Calculations on spinel CdIn2O4 (Fd-3m) (at 4 GPa) with HLE17 yield a calculated band-gap energy of 2.22 eV.
With HSE, we obtain for Cd$_{4}$HgSe$_{2}$Te$_{3}$ (R3m) (uniaxial strain ∥ [11$\bar{2}$0]: +1.2%) a calculated band-gap energy of 0.70 eV.
With HSE, we obtain for Ge2Cd2SeTe3 (P3m1) a calculated band-gap energy of 0.00 eV.
Calculations on PbTaNbV$_{2}$O$_{11}$ (R3m) (biaxial ε$_{∥}$ = +1%, (0001) plane) with HSE yield a calculated band-gap energy of 3.85 eV.